Simulation summary

According to PBEsol, CsCl-type rhodium silicide (wavelength: 633, thickness: 10) has a C* (CIE L*C*h) of 6, a solar absorptance of a flat surface of 39 %, a visible light transmittance of a 10 nm thick film of 38 % and an energy width of the hyperbolic regime of 0.00 eV. In the lab, PdCl2 (P21/c) shows a refractive index of 2.5 (monoclinic, at 589 nm, greatest principal value). According to r2SCAN+rVV10 with independent particles and HSE06's gap, at long wavelengths, γ-palladium dichloride (gap: HSE06, wavelength: 589, thickness: 500) has an index of refraction n(λ → ∞) at the independent-particle level of 2.32 and a Δn(ω→0) in the IPA of 0.479. According to r2SCAN+D4, TaNbO5 [P-1] (remark: without LO-TO splitting) has a highest-frequency Γ mode without LO–TO splitting of 949 cm⁻¹. At the r2SCAN+rVV10 level, Zn<sub>2</sub>CsCl<sub>5</sub> [P31m, #157] shows a V/N of 27.1 Å³/atom. At the r²SCAN level, InLiSb [F-43m, #216] shows a formation enthalpy of -0.30 eV per atom. According to r2SCAN+rVV10, elpasolite Cs2KScCl6 [Fm-3m] has an electron band mass of 3.44 m0. According to DD-r2SCANH with spin-orbit coupling, SnSeS [P2<sub>1</sub>/m, #11] has a DD-r2SCANH minimum direct gap minus fundamental gap of 0.23 eV. According to r²SCAN, InTi<sub>4</sub>C<sub>2</sub>S [P-6m2, #187] has a formation enthalpy of -1.10 eV per atom. According to r2SCAN+rVV10, lithium cobaltate [Fd-3m, #227] has a total magnetic moment per atom of 0.00 μB/atom. At the r²SCAN level, TcAlGe [P4/nmm] shows a formation enthalpy of -0.41 eV per atom. According to r²SCAN, SnCa<sub>2</sub>Sr<sub>3</sub>S<sub>6</sub> [P1, #1] has a V/N of 25.9 Å³/atom. According to r2SCAN+rVV10, Cu2IBr [I-42d] has a calculated VBM–CBM gap of 1.29 eV. At the vdW-DF3-opt2 level, antifluorite Li2Se [Fm-3m] shows a total magnetic moment per atom of 0.00 μB/atom. According to r²SCAN, Au2Be3 [I4/mmm] has a formation enthalpy of -0.04 eV per atom. At the PBEsol level, NaCs<sub>2</sub>SbSe<sub>4</sub> [I-42m, #121] shows an e<sub>33</sub>,max of 0.41 C/m2, a hydrostatic charge constant (d<sub>h</sub>) of 0.0 pC/N, a largest squared coupling factor of the longitudinal thickness mode of 11.6 % and a highest e<sub>31</sub>,f of a substrate-clamped film of 0.71 C/m2. According to HSE06, AlCuSbI [Pmm2, #25] has a formation enthalpy of -0.13 eV per atom.